Simulation summary

crystal	case	method	remark	WF of the uncoated surface [eV]
bare Cu(100)	ordered monolayer of the thiol C11H24OS (R-SH → RS* + ½ H2, R = 11-hydroxyundecyl), 3.94 molecules per nm², 1 per cell	r²SCAN+rVV10 on rev-vdW-DF2 geometries	not checked against measurements	4.69
clean tungsten (110) surface	ordered monolayer of the amine C4H11N (R-NH2 → RNH2*, R = butyl), grafting density 4.04 molecules/nm², 2 per simulation cell	optB88-vdW on rev-vdW-DF2 geometries	not checked against measurements; noisy by about 0.05 eV	5.07
clean cobalt (0001) surface	ordered monolayer of the carboxylic acid C5H10O2 (R-COOH → RCOO* + ½ H2, R = butyl), grafting density 4.76 molecules/nm², 1 per simulation cell	optB88-vdW on rev-vdW-DF2 geometries	not checked against measurements; noisy by about 0.05 eV	5.24
bare (100)-oriented TiN surface	ordered monolayer of the amine C8H19N (R-NH2 → RNH2*, R = octyl), grafting density 3.74 molecules/nm², 1 per simulation cell	optB88-vdW on rev-vdW-DF2 geometries	not checked against measurements; noisy by about 0.05 eV	3.20